Calculated properties

[r2SCAN meta-GGA] AlAg2La8 (C2/m, #12): density of states at the Fermi energy = 0.98 per eV per atom